With transition-state theory on rev-vdW-DF2//r2SCAN+rVV10, we obtain for tricarbonyl(trimethylenemethane)ruthenium adsorbed on a full inhibitor layer of butylphosphonic acid (bound by BuPO3H2 + OH* → PC4H10O3* + H2O; 3.8 per nm²), less one molecule per cell, on native-oxide model for ruthenium consisting of a disordered RuO2 layer on Ru(0001) with 3.8 OH per square nanometre (1.57 nm² surface unit cell) (remark: not checked against measurements; its electronic state is in doubt; one patch of a glass that a learned potential made; the reference layer relaxed to a lower form; with estimated vibrations) a common logarithm of k_des in s⁻¹ for the molecularly adsorbed species leaving intact at 150 °C of 12.8.
Calculations on tetrakis(dimethylamido)zirconium adsorbed on a full inhibitor layer of butanethiol (bound by BuSH → C4H9S* + ½ H2; 6.1 per nm²), less one molecule per cell, on bare tungsten(110) (1.48 nm² surface unit cell) with transition-state theory on r2SCAN+rVV10 (remark: not checked against measurements; the reference layer relaxed to a lower form; with estimated vibrations) yield a common logarithm of k_des in s⁻¹ for the molecularly adsorbed species leaving intact at 150 °C of 12.0.